DFT results

Crystal	Symmetry	Case	Functional	Remark	Result
CaMgS2	R-3m	temperature: 300	Boltzmann equation in the hybrid HSE06	-	average lattice thermal conductivity at room temperature from the Boltzmann transport equation (HSE06) 8.52 W/mK; phonon thermal conductivity κ_ph at room temperature in the direction of poorest heat conduction, calculated with HSE06 8.10 W/mK; κ_L,max/κ_L,min at room temperature (HSE06, BTE) 1.17; mode-averaged relative phonon linewidth ⟨Γ/ω⟩ (HSE06 + BTE, 300 K) 1.50 %; off-diagonal share of the lattice thermal conductivity at room temperature in an HSE06 BTE calculation 3.20 %
Te2O5 (ditellurium pentoxide)	P21212	temperature: 300	Boltzmann equation in the hybrid HSE06	-	average lattice thermal conductivity at room temperature from the Boltzmann transport equation (HSE06) 5.33 W/mK; phonon thermal conductivity κ_ph at room temperature in the direction of poorest heat conduction, calculated with HSE06 2.31 W/mK; ratio of the largest to the smallest principal lattice thermal conductivity at room temperature calculated with the HSE06 hybrid functional 3.6; HSE06 average phonon linewidth-to-frequency ratio at room temperature 1.5 %; off-diagonal share of the lattice thermal conductivity at room temperature in an HSE06 BTE calculation 4.85 %
CdRh2Se4	Fd-3m	temperature: 300, grain: 50	Boltzmann equation in the hybrid HSE06	-	average lattice thermal conductivity at room temperature from the Boltzmann transport equation (HSE06) 12.50 W/mK; phonon thermal conductivity κ_ph in the direction where it is lowest, from the Boltzmann equation with HSE06 at room temperature 12.50 W/mK; κ_L,max/κ_L,min at room temperature (HSE06, BTE) 1.00; mode-averaged relative phonon linewidth ⟨Γ/ω⟩ (HSE06 + BTE, 300 K) 0.71 %; off-diagonal share of the lattice thermal conductivity at room temperature in an HSE06 BTE calculation 2.14 %; orientation-averaged phonon thermal conductivity at room temperature for a crystallite size of 50 nm, calculated with the HSE06 hybrid functional 3.9 W/mK
MoF3 (molybdenum trifluoride)	P6322	temperature: 300	Boltzmann equation in the hybrid HSE06	without scattering by spins	average lattice thermal conductivity at room temperature from the Boltzmann transport equation (HSE06) 10.28 W/mK; phonon thermal conductivity κ_ph in the direction where it is lowest, from the Boltzmann equation with HSE06 at room temperature 7.74 W/mK; κ_L,max/κ_L,min at room temperature (HSE06, BTE) 1.98
PbAs2O6	P-31m	temperature: 300	Boltzmann equation in the hybrid HSE06	-	average lattice thermal conductivity at room temperature from the Boltzmann transport equation (HSE06) 8.36 W/mK; HSE06 average phonon linewidth-to-frequency ratio at room temperature 1.3 %; off-diagonal share of the lattice thermal conductivity at room temperature in an HSE06 BTE calculation 2.82 %
CsNaV2Si4O12	C2/m	temperature: 300	Boltzmann equation in the hybrid HSE06	without scattering by spins	average lattice thermal conductivity at room temperature from the Boltzmann transport equation (HSE06) 10.50 W/mK; phonon thermal conductivity κ_ph in the direction where it is lowest, from the Boltzmann equation with HSE06 at room temperature 1.60 W/mK; κ_L,max/κ_L,min at room temperature (HSE06, BTE) 9.66
Sr2AlVO6	Fm-3m	temperature: 300, grain: 20	Boltzmann equation in the hybrid HSE06	-	average lattice thermal conductivity at room temperature from the Boltzmann transport equation (HSE06) 7.12 W/mK; phonon thermal conductivity κ_ph in the direction where it is lowest, from the Boltzmann equation with HSE06 at room temperature 7.12 W/mK; κ_L,max/κ_L,min at room temperature (HSE06, BTE) 1.00; mode-averaged relative phonon linewidth ⟨Γ/ω⟩ (HSE06 + BTE, 300 K) 3.31 %; off-diagonal share of the lattice thermal conductivity at room temperature in an HSE06 BTE calculation 11.85 %; orientation-averaged phonon thermal conductivity at room temperature for a crystallite size of 20 nm, calculated with the HSE06 hybrid functional 4.2 W/mK
cristobalite-type boron phosphate	I-4	temperature: 300	Boltzmann equation in the hybrid HSE06	-	average lattice thermal conductivity at room temperature from the Boltzmann transport equation (HSE06) 49.63 W/mK; phonon thermal conductivity κ_ph in the direction where it is lowest, from the Boltzmann equation with HSE06 at room temperature 42.94 W/mK; κ_L,max/κ_L,min at room temperature (HSE06, BTE) 1.23; mode-averaged relative phonon linewidth ⟨Γ/ω⟩ (HSE06 + BTE, 300 K) 0.70 %; off-diagonal share of the lattice thermal conductivity at room temperature in an HSE06 BTE calculation 0.41 %
Cs2Cd3Te4	Ibam	temperature: 300	Boltzmann equation in the hybrid HSE06	-	average lattice thermal conductivity at room temperature from the Boltzmann transport equation (HSE06) 0.35 W/mK; phonon thermal conductivity κ_ph in the direction where it is lowest, from the Boltzmann equation with HSE06 at room temperature 0.23 W/mK; κ_L,max/κ_L,min at room temperature (HSE06, BTE) 1.76; mode-averaged relative phonon linewidth ⟨Γ/ω⟩ (HSE06 + BTE, 300 K) 4.75 %; off-diagonal share of the lattice thermal conductivity at room temperature in an HSE06 BTE calculation 27.30 %
Sr3Cr2O5	Immm	temperature: 300	Boltzmann equation in the hybrid HSE06	without scattering by spins	average lattice thermal conductivity at room temperature from the Boltzmann transport equation (HSE06) 7.06 W/mK; phonon thermal conductivity κ_ph at room temperature in the direction of poorest heat conduction, calculated with HSE06 5.99 W/mK; ratio of the largest to the smallest principal lattice thermal conductivity at room temperature calculated with the HSE06 hybrid functional 1.5
KCuO2 (potassium cuprate(III))	Pmmm	temperature: 300	Boltzmann equation in the hybrid HSE06	-	average lattice thermal conductivity at room temperature from the Boltzmann transport equation (HSE06) 10.95 W/mK; phonon thermal conductivity κ_ph in the direction where it is lowest, from the Boltzmann equation with HSE06 at room temperature 2.44 W/mK; κ_L,max/κ_L,min at room temperature (HSE06, BTE) 11.39; mode-averaged relative phonon linewidth ⟨Γ/ω⟩ (HSE06 + BTE, 300 K) 4.01 %; off-diagonal share of the lattice thermal conductivity at room temperature in an HSE06 BTE calculation 2.55 %
ZrMo2O8 (zirconium molybdate)	C2/c	temperature: 300	Boltzmann equation in the hybrid HSE06+D3	-	average lattice thermal conductivity at room temperature from the Boltzmann transport equation (HSE06) 6.51 W/mK; phonon thermal conductivity κ_ph in the direction where it is lowest, from the Boltzmann equation with HSE06 at room temperature 2.19 W/mK; κ_L,max/κ_L,min at room temperature (HSE06, BTE) 4.40; mode-averaged relative phonon linewidth ⟨Γ/ω⟩ (HSE06 + BTE, 300 K) 1.80 %; off-diagonal share of the lattice thermal conductivity at room temperature in an HSE06 BTE calculation 6.00 %
Cu4GeO4	I41/a	temperature: 300	Boltzmann equation in the hybrid HSE06	relaxed again to a c axis 28% longer than its try's	average lattice thermal conductivity at room temperature from the Boltzmann transport equation (HSE06) 4.07 W/mK; phonon thermal conductivity κ_ph in the direction where it is lowest, from the Boltzmann equation with HSE06 at room temperature 0.98 W/mK; κ_L,max/κ_L,min at room temperature (HSE06, BTE) 5.73; HSE06 average phonon linewidth-to-frequency ratio at room temperature 1.5 %; fraction of the lattice thermal conductivity due to wave-like tunneling at room temperature with the HSE06 hybrid functional 5.00 %
CuMgVO4(OH)	P212121	temperature: 300	Boltzmann equation in the hybrid HSE06	without scattering by spins	average lattice thermal conductivity at room temperature from the Boltzmann transport equation (HSE06) 2.28 W/mK; phonon thermal conductivity κ_ph in the direction where it is lowest, from the Boltzmann equation with HSE06 at room temperature 1.74 W/mK; κ_L,max/κ_L,min at room temperature (HSE06, BTE) 1.61
CeHfSbO6	P312	temperature: 300	Boltzmann equation in the hybrid HSE06	without scattering by spins	average lattice thermal conductivity at room temperature from the Boltzmann transport equation (HSE06) 6.99 W/mK; phonon thermal conductivity κ_ph in the direction where it is lowest, from the Boltzmann equation with HSE06 at room temperature 5.49 W/mK; κ_L,max/κ_L,min at room temperature (HSE06, BTE) 1.41
AgBe3AlO5	R3m	temperature: 300	Boltzmann equation in the hybrid HSE06	-	average lattice thermal conductivity at room temperature from the Boltzmann transport equation (HSE06) 62.87 W/mK; ratio of the largest to the smallest principal lattice thermal conductivity at room temperature calculated with the HSE06 hybrid functional 5.9